compound  case  method  remark  result
the reaction O2* → 2 O* on Ru(0001) precovered with 5.9 CH3 per nm²  1.02 nm² cell  optB88-vdW//rev-vdW-DF2  not checked against measurements; an adsorbed state may be short-lived  reaction energy (each species adsorbed separately) -3.37 eV
solid Ti(C6H10NO2)2(OtBu)2 (C6H10NO2 has SMILES CC([O-])=CC(=O)N(C)C)  crystal of discrete molecules packed in C2/c, 2 f.u. in the primitive cell  rev-vdW-DF2  this method missed its lab check on differences between like compounds; probably too high, as the crystal has no thermal expansion or disorder  sublimation entropy at 298 K and 1 bar 297 J/(mol K)
In-Zn-O in the amorphous phase (In:Zn at. ratio 1:5)  O atom (bonded to 4 Zn; 3.14 Å from the defect) at interstitial H (charge +1; as a hydroxyl; nearest metals Zn at 2.3 Å, Zn at 2.3 Å, Zn at 2.6 Å, Zn at 2.6 Å and Zn at 2.7 Å)  HSE06 on r2SCAN geometries  such values missed their lab check; a learned potential made the glass  quadrupole coupling C_Q of ¹⁷O 3.26 MHz
ZrCp(NMe2)3 adsorbed on aminated monoclinic HfO2(001), with 3.8 bridging NH2 and 3.8 bridging OH per nm²  molecularly adsorbed at 0.95 per nm²  ωB97M-V//r2SCAN+rVV10  not checked against measurements; the surface is metastable, as it has a lower form  adsorption energy (negative if bound) -1.20 eV
the reaction Ti(CH3CH(CH3)O)* → Ti(CH3CH(CH2)O)* + H* on Si/Ti-terminated Ti5Si3(0001)  -  optB88-vdW//rev-vdW-DF2  the same calculation in rev-vdW-DF2 missed its lab check; the program warned about an electronic state  activation barrier from the adsorbed reactant 0.68 eV
amorphous La2O3/amorphous HfO2 heterostructure  O atom (bonded to 5 La at 2.37 to 2.90 Å; 6.0 Å from the defect's centre; 5.0 Å into the amorphous La2O3 from the other interface) at an O vacancy (charge 0; 3.5 Å into the amorphous La2O3 from the interface) in a stack  HSE06  one small model of the interface; includes a wider rearrangement of the stack; atoms move off their sites; the atoms were relaxed in a higher electronic state  intrinsic-atomic-orbital (IAO) charge of O (ground state) -0.75 e
a 5-atom Pd cluster on bare NiAl(110)  unreacted with the surface  RPBE  the same calculation in r2SCAN+rVV10 missed its lab check  energy of the heaped or upright form less the flat-lying form 1.02 eV
MFM capacitor at 0 V (ferroelectric: Pca21 Hf0.5Zr0.5O2 (111), both electrodes: Pt (111))  6 cation planes thick, ordered alloy, fcc Pt strained to fit the film, abrupt single-domain model, polarization counted from cubic fluorite, with W in place of all the outermost cations and 1 O added for each outermost cation at its top interface, polarized toward the top interface  r2SCAN+rVV10  not checked against measurements; an electrode reconstructed; the film became distorted at an interface  out-of-plane zero-field polarization of the structure in the film's middle (counted from cubic fluorite) 23.5 μC/cm²; electric displacement field in the film's middle 22.0 μC/cm²; out-of-plane strain in the film's middle (relative to the bulk at the same in-plane lattice) 0.3 %